Computed values

Al₄NiPt₃Sr₂ (P-4m2, #115)
functional: HSE06
density of states within about 0.4 eV of the Fermi energy: 0.412 states/eV per atom

Sn₂Zn₂La₃ (Immm, #71), neutral interstitial O atom, 35-site supercell
functional: HSE06
density of states within about 0.4 eV of the Fermi energy: 0.585 states/eV per atom

Sc₃Sb₂S (P-3m1, #164), neutral S vacancy, 24-site supercell
functional: r2SCAN
density of states within about 0.4 eV of the Fermi energy: 0.390 states/eV per atom

GaTi₃N₂ (P6₃/mmc, #194)
functional: HSE06
density of states within about 0.4 eV of the Fermi energy: 0.389 states/eV per atom

CuMo₂Ti₃ (P4/mmm, #123), neutral Cu antisite on the Mo site, 24-site supercell
functional: PBEsol
density of states within about 0.4 eV of the Fermi energy: 1.052 states/eV per atom

6R-TaS2 (R3m), Si substituting for S (site 3 of 4), 1 in 16
functional: rVV10
density of states within about 0.4 eV of the Fermi energy: 0.576 states/eV per atom

Hf4TaC3N2 (Cm), neutral N-on-C antisite (next to 5 Hf and 1 Ta), 30-atom cell
functional: PBEsol
density of states within about 0.4 eV of the Fermi energy: 0.257 states/eV per atom

YAu2GaAl (P4/nmm)
functional: LDA
density of states within about 0.4 eV of the Fermi energy: 0.454 states/eV per atom

MoNb₂Ta₅C₈ (C2/m, #12), neutral Nb antisite on the Ta site (site 2 of 4), 32-site supercell
functional: HSE06
density of states within about 0.4 eV of the Fermi energy: 0.259 states/eV per atom

CoRuSr₂Si₂ (P-4m2, #115), neutral Sr vacancy, 24-site supercell
functional: PBEsol
density of states within about 0.4 eV of the Fermi energy: 0.555 states/eV per atom

Zr3Ti3NbN7 (Cm), O substituting for N (site 1 of 7), 1 in 21
functional: HISS
density of states within about 0.4 eV of the Fermi energy: 0.292 states/eV per atom

MoTaSSe₃ (P3m1, #156), S-site P (next to 3 Mo), 1/6 substitution
functional: rVV10
density of states within about 0.4 eV of the Fermi energy: 0.471 states/eV per atom